First-principles data

Co8Fe4SiGe3 (Pm-3m) by DFT (r2SCAN) (remark: doubtful) → spin polarisation near the Fermi level -13.50 %
Ti2PtAl3 intermetallic (P6_3/mmc), neutral antisite Al on the Pt sublattice (Al_Pt), simulation box of 36 atoms by DFT (r2SCAN) → density of states within about 0.4 eV of the Fermi level 0.561 states/eV per atom, spin polarisation near the Fermi level -20.77 %, largest spin moment on one atom 0.886 μB
In2Ga5As6Sb (Cm), neutral H interstitial (H_i), simulation box of 42 atoms by DFT-PBEsol → largest shift of a host atom 0.503 Å
TaNb7As2P6 (Cm), neutral P vacancy (site 1 of 6), 32-atom cell by hybrid DFT (HSE06) → density of states within about 0.4 eV of the Fermi level 0.245 states/eV per atom
ordered Ni2Ge0.75Si0.25 (Imm2), neutral vacancy on the Ni sublattice (V_Ni) (site 2 of 5), simulation box of 36 atoms by hybrid DFT (HSE06) → density of states within about 0.4 eV of the Fermi level 0.374 states/eV per atom
KICl2 (potassium dichloroiodate) (P6_3/mmc), (11-20) face, thickness t = 7.5 Å by hybrid DFT (HSE06) → electron affinity 3.2 eV
Ag2ZnAlTe4 (I-4), Sn substituting for Al, 1 in 4 by r²SCAN+SOC → density of states within about 0.4 eV of the Fermi level 0.423 states/eV per atom
MgZrO3 (magnesium zirconate) (R-3), Li-for-Mg substitution (Li_Mg), 1 out of 8 by DFT (r2SCAN) → lattice constant a 5.347 Å, lattice constant c 14.11 Å, mean distance from the doped site to its 6 nearest neighbours 2.229 Å, change in volume per atom 0.342 %
Zr2Fe2Cu intermetallic (C2/c) by hybrid DFT (HSE06) → density of states within about 0.4 eV of the Fermi level 0.540 states/eV per atom
magnesium bismuth fluoride (MgBi2F12) (P-1), 2D form, 1-layer-thick film by HSE06+D3 → cleavage energy 0.2 J/m2
TaV5W4 intermetallic (P4/mmm) by PET-MAD-S 1.6 (machine-learned potential) → bulk modulus 196 GPa
Na2TiTeO6 (R-3), neutral antisite Ti on the Te sublattice (Ti_Te), simulation box of 40 atoms by BEEF-vdW (remark: doubtful: the moment doesn't fit the electron count, so bands are partly filled on this k-mesh) → net spin moment of the cell 1.339 μB, largest spin moment on one atom 0.115 μB
barium palladium gold silicide (Ba2PdAu6Si) (R-3m), neutral Ba self-interstitial (Ba_i), vs. pure elements, 30 atoms/cell by DFT (r2SCAN) → formation energy 0.3 eV
Rh8Ni intermetallic (I4/mmm), (110) face, thickness t = 11.3 Å by hybrid DFT (HSE06) → density of states within about 0.2 eV of the Fermi level 0.979 states/eV per atom
Ti4Mo2Si5 (C2/c), Ge substituting for Si (next to 4 Mo, 3 Si and 3 Ti), 1 in 20 by r²SCAN+SOC (remark: doubtful: it includes the strain energy of another functional's geometry) → substitution energy 0.5 eV
US2O9 (P-1), P substituting for O (site 1 of 9), 1 in 18 by hybrid DFT (HSE06) → computed gap between filled and empty levels 2.260 eV, net spin moment of the cell 1 μB, largest spin moment on one atom 0.307 μB